Within HSE06 on r2SCAN geometries, an O atom (bonded to 2 Ga and 1 Zn; to 1 Ga and 2 Zn without the defect; 3.31 Å from the defect) at interstitial H (charge -1; as a hydroxyl; nearest metals Zn at 2.4 Å, Zn at 2.5 Å, Zn at 2.6 Å, Zn at 2.8 Å and Ga at 2.8 Å) in amorphous oxide of Ga and Zn in the atomic ratio 2:1 (remark: such values missed their lab check; a learned potential made the glass; metals trap two of the electrons, and in HSE06 such forms are almost never as stable as charge +1; includes a lasting rearrangement of the glass) is found to have a C_Q (e²qQ/h) of ¹⁷O of 5.15 MHz.
An O atom (bonded to 1 Ga and 2 Zn; 3.17 Å from the defect) at an O vacancy holding one H (charge -1; as H on metal; the missing O was bonded to 1 In, 1 Ga and 1 Zn; nearest metals In at 1.6 Å, Ga at 1.7 Å, Zn at 2.5 Å, Zn at 2.7 Å and Ga at 3.7 Å) in InGaZnO<sub>4</sub> with an amorphous structure was studied in LAK on r2SCAN geometries (remark: such values missed their lab check; a learned potential made the glass; metals trap two of the electrons, and in HSE06 such forms are almost never as stable as charge +1), where its C_Q (e²qQ/h) of ¹⁷O equals 3.82 MHz.
An O atom (bonded to 1 In and 3 Zn; 3.04 Å from the defect) at an O vacancy (charge +2; the missing O was bonded to 2 In and 2 Zn; nearest metals Zn at 2.0 Å, Zn at 2.4 Å, In at 2.4 Å, In at 2.7 Å and Zn at 3.0 Å) in amorphous In-Ga-Zn oxide (In:Ga:Zn = 5:1:6) was studied in LAK on r2SCAN geometries (remark: such values missed their lab check; a learned potential made the glass), where its C_Q (e²qQ/h) of ¹⁷O equals -2.12 MHz.
An O atom (bonded to 3 In; 3.03 Å from the defect) at interstitial H (charge +1; as a hydroxyl; nearest metals In at 2.7 Å, In at 2.7 Å, In at 2.7 Å, In at 2.8 Å and In at 2.9 Å) in amorphous In2O3 was studied in LAK on r2SCAN geometries (remark: such values missed their lab check; a learned potential made the glass), where its C_Q (e²qQ/h) of ¹⁷O equals 4.14 MHz.
An O atom (bonded to 3 In and 1 Zn; 3.45 Å from the defect) at interstitial H (charge -1; as a hydroxyl; nearest metals Zn at 2.5 Å, Zn at 2.6 Å, In at 2.6 Å, In at 2.6 Å and In at 2.8 Å) in amorphous oxide of In and Zn in the atomic ratio 2:1 was studied in r²SCAN (remark: such values missed their lab check; a learned potential made the glass; it may ionize in a larger cell; metals trap two of the electrons, and in HSE06 such forms are almost never as stable as charge +1; includes a lasting rearrangement of the glass), where its C_Q (e²qQ/h) of ¹⁷O equals 2.43 MHz and its asymmetry parameter η of the electric field gradient tensor equals 0.83.
Within LAK on r2SCAN geometries, an O atom (bonded to 1 In, 1 Ga and 1 Zn; to 1 In, 1 Ga and 2 Zn without the defect; 3.90 Å from the defect) at interstitial H (charge +1; as a hydroxyl; nearest metals Ga at 2.5 Å, Zn at 2.5 Å, In at 3.0 Å, Ga at 3.4 Å and In at 3.4 Å) in amorphous In-Ga-Zn-O (In:Ga:Zn = 1:4:1) (remark: such values missed their lab check; a learned potential made the glass) is found to have a C_Q (e²qQ/h) of ¹⁷O of 5.02 MHz.
Within HSE06 on r2SCAN geometries, an O atom (bonded to 4 In; 3.96 Å from the defect) at an O vacancy (charge 0; the missing O was bonded to 4 In; nearest metals In at 1.7 Å, In at 2.3 Å, In at 2.6 Å, In at 2.7 Å and Ga at 3.4 Å) in amorphous In-Ga-Zn-O (In:Ga:Zn = 10:1:1) (remark: such values missed their lab check; a learned potential made the glass; it may ionize in a larger cell; the sign means little, as η is near 1) is found to have a C_Q (e²qQ/h) of ¹⁷O of 2.46 MHz.
Within r²SCAN, an O atom (bonded to 3 In at 2.07 to 2.11 Å) in amorphous In-Ga-Zn oxide (In:Ga:Zn = 2:2:1) (defect-free, quenched sample 8) (remark: such values missed their lab check; a learned potential made the glass) is found to have a C_Q (e²qQ/h) of ¹⁷O of 3.59 MHz and an asymmetry parameter η of the electric field gradient tensor of 0.59.
Within HSE06 on r2SCAN geometries, an O atom (of a hydroxyl; neighbours In at 2.20 Å (which has 6 O), In at 2.23 Å (6 O), In at 2.29 Å (6 O); H at 0.995 Å; 1.0 Å from the defect) at interstitial H (charge +1; as a hydroxyl; nearest metals In at 2.6 Å, In at 2.7 Å, In at 2.7 Å, In at 2.8 Å and In at 3.0 Å) in amorphous oxide of In and Zn in the atomic ratio 5:1 (remark: such values missed their lab check; a learned potential made the glass) is found to have a C_Q (e²qQ/h) of ¹⁷O of -4.15 MHz and an asymmetry parameter η of the electric field gradient tensor of 0.63.
An O atom (bonded to 2 In and 2 Ga; 3.72 Å from the defect) at interstitial H (charge -1; as a hydroxyl; nearest metals Ga at 2.3 Å, In at 2.5 Å, In at 2.7 Å, In at 2.7 Å and In at 2.9 Å) in amorphous oxide of In and Ga in the atomic ratio 1:1 was studied in HSE06 on r2SCAN geometries (remark: such values missed their lab check; a learned potential made the glass; metals trap two of the electrons, and in HSE06 such forms are almost never as stable as charge +1), where its C_Q (e²qQ/h) of ¹⁷O equals 2.38 MHz.
Within LAK on r2SCAN geometries, an O atom (bonded to 1 In, 1 Ga and 2 Zn at 1.93 to 2.11 Å) in amorphous In-Ga-Zn-O (In:Ga:Zn = 2:1:2) (defect-free, melt-quenched sample 3) (remark: such values missed their lab check; a learned potential made the glass) is found to have a C_Q (e²qQ/h) of ¹⁷O of 2.06 MHz.
Within r²SCAN, an O atom (bonded to 1 Ga and 3 Zn; 3.60 Å from the defect) at interstitial H (charge -1; as a hydroxyl; nearest metals Zn at 2.4 Å, Zn at 2.5 Å, Ga at 2.5 Å, Ga at 2.8 Å and In at 3.2 Å) in amorphous In-Ga-Zn oxide (In:Ga:Zn = 1:1:4) (remark: such values missed their lab check; a learned potential made the glass; it may ionize in a larger cell; metals trap two of the electrons, and in HSE06 such forms are almost never as stable as charge +1; includes a lasting rearrangement of the glass) is found to have a C_Q (e²qQ/h) of ¹⁷O of -2.21 MHz and an asymmetry parameter η of the electric field gradient tensor of 0.35.